Calculated properties

polar orthorhombic HfO2 doped with 3.12% Sr (cation-site basis) with both compensating (1.56%) and uncompensated (3.12%) vacancies on the O sites, stress-free, Hf31SrO61 SQS supercell, one configuration by HSE06 hybrid DFT (remark: not checked against measurements) -> mean static permittivity (at fixed strain) 21.2, mean optical permittivity 4.66, static permittivity along the long axis a (at fixed strain) 18.9, static permittivity along b (at fixed strain) 22.3, static permittivity along the polar axis c (at fixed strain) 22.6